First-principles data

Q: What does r²SCAN with HSE06 band edges give for a Cr_Al center in Ba2Al2O5 in #74 (4e site at (0, 0.25, 0.07), most favorable growth conditions for the defect) (remark: The perfect crystal gains by a distortion that a defect or a carrier set off in another calculation, so it is probably unstable at 0 K, and these numbers are for the undistorted form)?
A: The energy of formation for net charge +3 with the electron chemical potential at the VBM is -3.19 eV, the energy of formation for net charge +2 with the electron chemical potential at the VBM is -2.93 eV, the energy of formation for net charge +1 with the electron chemical potential at the VBM is -1.44 eV, the energy of formation for net charge 0 with the electron chemical potential at the VBM is 0.84 eV, the energy of formation for net charge -1 with the electron chemical potential at the VBM is 3.83 eV and the energy of formation for net charge -2 with the electron chemical potential at the VBM is 7.25 eV.

Q: What does r²SCAN+rVV10 give for the (100) surface of Cs3BiO3 in #198 (O-terminated, with Cs, BiO and Cs2O beneath)?
A: The position of filled surface states above the valence band edge is 0.56 eV, the empty surface state depth below E_C is 0.54 eV and the tensile surface stress τ averaged over in-plane directions is 0.2 N/m.

Task: estimate the r2SCAN meta-GGA result for a random mixed crystal of Zn0.633Pd0.367S in #216 (remark: The cell didn't keep the structure that is given, since its atoms lie 0.35 Å (rms) from their sites and it was strained by 6%, so its values are those of a distorted form).
Answer: mean Zn–S bond distance in the given structure 2.33 angstrom and mean Pd–S bond distance in the given structure 2.39 angstrom

Q: What does HSE06 hybrid DFT give for the (21-30) surface of VS in #194 (S-terminated, with 2 V, S and S beneath, from the bulk band edges)?
A: The electron affinity is 2.83 eV.